Calculated properties

Crystal; Symmetry; Theory; Remark; Result
lanthanum yttrium selenide (La7YSe12); C2, #5; HSE06 hybrid DFT; -; "mean distance from La to its 6 nearest neighbours 3.016 Å; mean distance from Y to its 6 nearest neighbours 2.891 Å"
LaYSbSe; P2/m, #10; r2SCAN meta-GGA; -; "mean distance from La to its 6 nearest neighbours 3.092 Å; mean distance from Y to its 6 nearest neighbours 3.091 Å"
LaLu2Y3Bi6; C2/m; r2SCAN meta-GGA; -; "mean distance from La to its 6 nearest neighbours 3.243 Å; mean distance from Lu to its 6 nearest neighbours 3.140 Å"
lanthanum gallium copper oxide (La2GaCu3O6); C2/m, #12; HSE06 hybrid DFT; -; "mean distance from La to its 6 nearest neighbours 2.430 Å; mean distance from Ga to its 6 nearest neighbours 2.041 Å"
La2YMoO6; P1; r2SCAN meta-GGA; not the ground state; mean distance from La to its 6 nearest neighbours 2.424 Å
lanthanum gallium oxide (LaGa3O6); Pc, #7; DFT (PBEsol); -; "mean distance from La to its 6 nearest neighbours 2.462 Å; mean distance from Ga to its 6 nearest neighbours 2.029 Å"